Calculated properties

Q: What does r2SCAN+rVV10 give for the (101) surface of monoclinic In3Te2Se2 (C2/m)?
A: The work function Φ is 4.5 eV.

Task: estimate the r²SCAN result for trigonal Mg4Sb2O9 (P-3c1).
Answer: ε_∞ (r2SCAN) 3.38

Q: What does r²SCAN give for tetragonal BeGa2SiN4 (I-42m)?
A: The density is 4.92 g/cm³, the energy relative to the most stable decomposition products is 52 meV per atom and the cohesive energy is 5.14 eV atom⁻¹.

Q: What does r²SCAN give for tetragonal Y2IrGa8 (P4/mmm)?
A: The net magnetic moment μ is 0.0 μB per atom.

Q: What does r²SCAN give for tetragonal LaCu2Zn9 (I4_1/amd)?
A: The calculated energy gap is 0.0 eV.

Task: estimate the r²SCAN result for the (131) surface of W2Si (Fddd).
Answer: work function Φ 4.3 eV

Task: estimate the r²SCAN result for cubic ordered Ge0.125Si0.875 (I2_13).
Answer: net magnetic moment μ 0.0 μB per atom

Q: What does HSE give for orthorhombic ScInS3 (Cmc2_1)?
A: The calculated minimum direct band gap is 2.78 eV and the bandgap calculated with spin–orbit coupling (SOC) is 2.67 eV.

Q: What does r2SCAN+rVV10 give for tetragonal Al2TeSe4 (I4/m)?
A: The elongation of the Wulff shape is 1.42, the particle flatness (Wulff model) is 1, the area fraction of the dominant facet family in the Wulff shape is 35 %, the weighted surface energy of the Wulff shape is 0.41 J m-2, the 5 nm particle formation energy is -0.633 eV atom⁻¹ and the Wadell sphericity of the Wulff polyhedron is 0.93.

Task: estimate the r²SCAN result for the (010) surface of monoclinic Ga16Sn7OsO32 (Cm).
Answer: ionisation energy 3.5 eV

Task: estimate the r²SCAN result for the (100) surface of NaTaSiO5 (C2/c).
Answer: γ_surf 1.1 J m-2

Task: estimate the r2SCAN+rVV10 result for orthorhombic Na2PtSb2 (Cmmm).
Answer: net magnetic moment μ 0.0 μB per atom

Task: estimate the the study of doping limits (r2SCAN, against HSE06's band edges) result for tetragonal BaCu2Se2 (I4/mmm).
Answer: n-type doping limit below the conduction band minimum 1.07 eV

Q: What does r²SCAN give for the (0001) surface of Ti4SnC3 (P63/mmc)?
A: The γ_surf is 2.0 J m-2.

Task: estimate the r²SCAN result for trigonal PrAlTeO6 (P-31c).
Answer: average volume per atom 13 A^3/atom

Q: What does the study of doping limits (r2SCAN+rVV10, against HSE06's band edges) give for InGa7Sb8 (F-43m)?
A: The n-type doping limit below the conduction band minimum is -0.33 eV, the p-type Fermi-level pinning energy above the valence-band maximum is -0.71 eV and the minimum of the electron and hole doping limits is -0.71 eV.

Task: estimate the r2SCAN+rVV10 result for tetragonal Ga2SnTe (I-42d).
Answer: E_f -0.2 eV atom⁻¹

Task: estimate the HSE result for triclinic LaGd7Ni8O16 (P-1) (remark: the magnetic order is undecided).
Answer: maximum magnetic moment on an individual atom 6.88 Bohr magnetons, saturation magnetic polarisation J_s 0.16 T and FM stabilisation energy against the most favourable competing order -5 meV per magnetic atom

Task: estimate the r²SCAN result for the (100) surface of Zr2FeGa8 (P4/mmm).
Answer: γ_surf 1.1 J m-2

Task: estimate the r2SCAN+rVV10 result for CsMgI3 (P63/mmc).
Answer: E_f -1.5 eV atom⁻¹

Experimentally, PtS2 (P-3m1) has a band gap of 0.95 eV.
Task: estimate the HSE06+D3 result for trigonal PtS2 (P-3m1).
Answer: calculated energy gap 0.7 eV

Q: What does r²SCAN give for Hf4TaC5 (R-3m)?
A: The bulk modulus is 264 GPa.

Q: What does r²SCAN give for monoclinic ZnBiSb (C2/m)?
A: The net magnetic moment μ is 0.0 μB per atom.

Task: estimate the r2SCAN+rVV10 result for cubic Cs2MgFe(CN)6 (Fm-3m).
Answer: G 18 GPa and Young's modulus 49 GPa

Task: estimate the r²SCAN result for orthorhombic YHfB4 (Pmmm).
Answer: G 198 GPa and Young's modulus 450 GPa

Q: What does r²SCAN give for rhombohedral Y5Zr3N8 (R-3m)?
A: The G is 150 GPa and the Young's modulus is 361 GPa.

Q: What does r2SCAN+rVV10 give for the (110) surface of pyrochlore Ca2Sb2O7?
A: The work function Φ is 5.6 eV.

Q: What does r²SCAN give for the (110) surface of cubic Mo3PdPtN (P2_13)?
A: The γ_surf is 2.7 J m-2.

Task: estimate the r²SCAN result for the (010) surface of orthorhombic EuMg2Ag (Cmcm).
Answer: γ_surf 0.7 J m-2

Task: estimate the r²SCAN result for Sc2NbCrC3 (C2/m).
Answer: maximum magnetic moment on an individual atom 1.73 Bohr magnetons, saturation magnetic polarisation J_s 0.00 T, absolute spin polarisation at the Fermi level 0.00 % and FM stabilisation energy against the most favourable competing order -15 meV per magnetic atom

Task: estimate the HSEsol result for Mg15CdTe8S8 (C2).
Answer: E_f -1.2 eV atom⁻¹

Task: estimate the r2SCAN+rVV10 result for Ruddlesden-Popper Sr3Fe2O6.
Answer: calculated energy gap 1.8 eV